Q: What does Boltzmann equation in r2SCAN give for monoclinic Zn3SeS2 (Cc, #9)?
A: The κ_L,max/κ_L,min at 300 K (r2SCAN, BTE) is 1.17, the lowest directional κ_L at 300 K (r2SCAN, phonon BTE) is 16.52 W/(m K), the mean relative phonon linewidth at 300 K (BTE, r2SCAN) is 1.48 % and the r²SCAN-calculated mean κ_ph at 300 K is 17.9 W/(m K).

Q: What does Boltzmann equation in r2SCAN give for Pt2InSe3 (P-3m1) (remark: without scattering by electrons; metallic, and in good metals electrons carry most of the heat; the lattice part leaves out scattering by electrons, so may be too high)?
A: The κ_L,max/κ_L,min at 300 K (r2SCAN, BTE) is 3.26, the lowest directional κ_L at 300 K (r2SCAN, phonon BTE) is 0.93 W/(m K) and the r²SCAN-calculated mean κ_ph at 300 K is 2.3 W/(m K).

Q: What does Boltzmann equation in r2SCAN give for monoclinic Ca2Mn3O8 (C2/m, #12) (remark: without scattering by spins)?
A: The κ_L,max/κ_L,min at 300 K (r2SCAN, BTE) is 1.63, the lowest directional κ_L at 300 K (r2SCAN, phonon BTE) is 11.93 W/(m K) and the r²SCAN-calculated mean κ_ph at 300 K is 16.05 W/(m K).

Task: estimate the Boltzmann equation in r2SCAN+rVV10 result for tetragonal ZnIn2SnSb4 (I-42m, #121).
Answer: κ_L,max/κ_L,min at 300 K (r2SCAN, BTE) 1.05, lowest directional κ_L at 300 K (r2SCAN, phonon BTE) 10.70 W/(m K), average frequency-normalised phonon broadening at 300 K from r2SCAN including dispersion interactions 0.9 % and isotropic average of the lattice thermal conductivity tensor at 300 K (Boltzmann transport, r2SCAN meta-GGA) 11.03 W/(m K)

Q: What does Boltzmann equation in r2SCAN give for triclinic MnTaO4 (P-1, #2) (remark: without scattering by spins)?
A: The κ_L,max/κ_L,min at 300 K (r2SCAN, BTE) is 2.11, the lowest directional κ_L at 300 K (r2SCAN, phonon BTE) is 5.13 W/(m K) and the r²SCAN-calculated mean κ_ph at 300 K is 8.18 W/(m K).

Task: estimate the Boltzmann equation in r2SCAN result for gallium phosphide.
Answer: κ_L,max/κ_L,min at 300 K (r2SCAN, BTE) 1.00, lowest directional κ_L at 300 K (r2SCAN, phonon BTE) 102.06 W/(m K), mean phonon Γ/ω (r2SCAN, 300 K) 0.6 % and isotropic average of the lattice thermal conductivity tensor at 300 K (Boltzmann transport, r2SCAN meta-GGA) 102.06 W/(m K)
Measurements on it find a thermal conductivity of 77 W/(m K) (zincblende, 298 K).

Q: What does Boltzmann equation in r2SCAN+rVV10 give for trigonal ordered Mg0.5Cd0.5Se0.5S0.5 (P3m1, #156)?
A: The κ_L,max/κ_L,min at 300 K (r2SCAN, BTE) is 1.45, the lowest directional κ_L at 300 K (r2SCAN, phonon BTE) is 6.96 W/(m K), the average frequency-normalised phonon broadening at 300 K from r2SCAN including dispersion interactions is 1.5 % and the isotropic average of the lattice thermal conductivity tensor at 300 K (Boltzmann transport, r2SCAN meta-GGA) is 9.04 W/(m K).

Task: estimate the Boltzmann equation in r2SCAN result for CuAlTe2 (I-42d).
Answer: κ_L,max/κ_L,min at 300 K (r2SCAN, BTE) 1.01, lowest directional κ_L at 300 K (r2SCAN, phonon BTE) 9.76 W/(m K), mean phonon Γ/ω (r2SCAN, 300 K) 1.1 % and isotropic average of the lattice thermal conductivity tensor at 300 K (Boltzmann transport, r2SCAN meta-GGA) 9.85 W/(m K)
Measurements on it find a thermal conductivity of 0.032 W/(cm K) (chalcopyrite).

Q: What does Boltzmann equation in r2SCAN+rVV10 give for hexagonal W5N6 (P63/mcm, #193) (remark: without scattering by electrons; metallic, and in good metals electrons carry most of the heat; the lattice part leaves out scattering by electrons, so may be too high)?
A: The κ_L,max/κ_L,min at 300 K (r2SCAN, BTE) is 1.32, the lowest directional κ_L at 300 K (r2SCAN, phonon BTE) is 46.93 W/(m K), the isotropic average of the lattice thermal conductivity tensor at 300 K (Boltzmann transport, r2SCAN meta-GGA) is 56.98 W/(m K) and the direction-averaged lattice thermal conductivity κ_L for 20 nm grains at 300 K from dispersion-corrected r2SCAN is 10.0 W/(m K).

Task: estimate the Boltzmann equation in r2SCAN result for beta-beryllium oxide.
Answer: κ_L,max/κ_L,min at 300 K (r2SCAN, BTE) 1.84, lowest directional κ_L at 300 K (r2SCAN, phonon BTE) 160.80 W/(m K), mean phonon Γ/ω (r2SCAN, 300 K) 0.3 % and isotropic average of the lattice thermal conductivity tensor at 300 K (Boltzmann transport, r2SCAN meta-GGA) 206.08 W/(m K)
In the lab, BeO (P63mc) shows a thermal conductivity of 2.5 W/(cm K) (approximate).

Q: What does Boltzmann equation in r2SCAN give for Mg2ZnS3 (Cc)?
A: The κ_L,max/κ_L,min at 300 K (r2SCAN, BTE) is 1.20, the lowest directional κ_L at 300 K (r2SCAN, phonon BTE) is 11.65 W/(m K), the mean phonon Γ/ω (r2SCAN, 300 K) is 0.9 % and the isotropic average of the lattice thermal conductivity tensor at 300 K (Boltzmann transport, r2SCAN meta-GGA) is 12.81 W/(m K).

Task: estimate the Boltzmann equation in r2SCAN result for Pb3Cu6ZnFe2S12 (I-4) (remark: without scattering by electrons or spins; metallic, and in good metals electrons carry most of the heat; the lattice part leaves out scattering by electrons, so may be too high).
Answer: κ_L,max/κ_L,min at 300 K (r2SCAN, BTE) 1.52, lowest directional κ_L at 300 K (r2SCAN, phonon BTE) 1.82 W/(m K) and r²SCAN-calculated mean κ_ph at 300 K 2.45 W/(m K)

Q: What does Boltzmann equation in r2SCAN+rVV10 give for Cd2SnSiP4 (I-4)?
A: The κ_L,max/κ_L,min at 300 K (r2SCAN, BTE) is 1.19, the lowest directional κ_L at 300 K (r2SCAN, phonon BTE) is 10.72 W/(m K), the average frequency-normalised phonon broadening at 300 K from r2SCAN including dispersion interactions is 1.0 % and the isotropic average of the lattice thermal conductivity tensor at 300 K (Boltzmann transport, r2SCAN meta-GGA) is 12.04 W/(m K).

Task: estimate the Boltzmann equation in r2SCAN result for α-Eu2GeS4 (remark: without scattering by spins).
Answer: κ_L,max/κ_L,min at 300 K (r2SCAN, BTE) 1.26, lowest directional κ_L at 300 K (r2SCAN, phonon BTE) 1.16 W/(m K) and r²SCAN-calculated mean κ_ph at 300 K 1.28 W/(m K)

Q: What does Boltzmann equation in r2SCAN give for half-Heusler ZrIrAs?
A: The κ_L,max/κ_L,min at 300 K (r2SCAN, BTE) is 1.00, the lowest directional κ_L at 300 K (r2SCAN, phonon BTE) is 12.48 W/(m K), the mean phonon Γ/ω (r2SCAN, 300 K) is 0.6 % and the isotropic average of the lattice thermal conductivity tensor at 300 K (Boltzmann transport, r2SCAN meta-GGA) is 12.48 W/(m K).

Q: What does Boltzmann equation in r2SCAN+rVV10 give for monoclinic Cu2SiTe3 (Cc, #9)?
A: The κ_L,max/κ_L,min at 300 K (r2SCAN, BTE) is 1.07, the lowest directional κ_L at 300 K (r2SCAN, phonon BTE) is 6.76 W/(m K), the mean relative phonon linewidth at 300 K (BTE, r2SCAN) is 1.22 %, the isotropic average of the lattice thermal conductivity tensor at 300 K (Boltzmann transport, r2SCAN meta-GGA) is 6.95 W/(m K) and the direction-averaged lattice thermal conductivity κ_L for 20 nm grains at 300 K from dispersion-corrected r2SCAN is 1.67 W/(m K).